With r²SCAN+rVV10, we obtain for Ag(111) on Nb2O5(110) a spacing of 2.25 Å.
With r²SCAN+rVV10, we obtain for Ni(111) on ZrSiO4(101) a spacing of 2.08 Å.
Calculations on W(110) on LiGaO2(100) with r²SCAN+rVV10 yield a spacing of 2.03 Å.
With r²SCAN+rVV10, we obtain for AgMg(110) on Sr-terminated SrHfO3(101) a spacing of 2.79 Å.
Calculations on Ni(001) on CaMoO4(001) with r²SCAN+rVV10 yield a spacing of 1.62 Å.
Calculations on Ru(0001) on MgCO3(10−14) with r²SCAN+rVV10 yield a spacing of 2.30 Å.
Calculations on Rh(111) on Hf-terminated SrHfO3(101) with r²SCAN+rVV10 yield a spacing of 2.15 Å.
Calculations on Ni(001) on Zr-terminated CaZrO3(010) with r²SCAN+rVV10 yield a spacing of 1.65 Å.
With r²SCAN+rVV10, we obtain for Ir(111) on LaInO3(001) a spacing of 1.74 Å.
With r²SCAN+rVV10, we obtain for Ir(001) on CaSnO3(001) a spacing of 1.42 Å.
Calculations on TiN(001) on SrF2(111) with r²SCAN+rVV10 yield a spacing of 2.12 Å.
With r²SCAN+rVV10, we obtain for Au(111) on YF3(111) a spacing of 2.11 Å.
With r²SCAN+rVV10, we obtain for Ag(001) on NaTaO3(010) (orthorhombic perovskite structure) a spacing of 2.22 Å.
With r²SCAN+rVV10, we obtain for Au(001) on corundum-structured Ga2O3(01−12) a spacing of 2.17 Å.
With r²SCAN+rVV10, we obtain for Ni(111) on baddeleyite-structured HfO2(−111) a spacing of 1.50 Å.
With r²SCAN+rVV10, we obtain for Mo(110) on anatase-structured TiO2(101) a spacing of 1.70 Å.